Calculated properties

gas-phase dissociative ionization e⁻ + HtBu-amd → (CH3)2CNHC(CH3)NC(CH3)3 + CH3⁺ + 2 e⁻, parent molecule: N,N'-di-tert-butylacetamidine by r2SCAN-D4//ωB97X-D3(BJ) → 0 K thermochemical threshold energy 13.23 eV
O dangling bond (backed by one Ge) near the interface of GeO2 on Ge(001), depth 5.0 Å from interface 2 into amorphous GeO$_{2}$, E$_{F}$ at VBM(Ge), relative to gas-phase H$_{2}$ molecules by HISS (remark: one site in one model; not checked against measurements) → E^f (q = 0), H-passivated site as reference 3.18 eV, E^f (q = -1), H-passivated site as reference 3.41 eV
unimolecular decomposition of BH$_{2}$I(g) to BHI(g) and H(g) by PBE0-D3(BJ)//ωB97X-D3(BJ) (remark: not checked against measurements) → bond cleavage energy at 0 K 4.24 eV
gas-phase dissociation ZrCl3(SMe)⁻ → ZrCl2(SMe) + Cl⁻ by ωB97M-V//ωB97X-D3(BJ) (remark: not checked against measurements) → ΔE of dissociation at 0 K 2.96 eV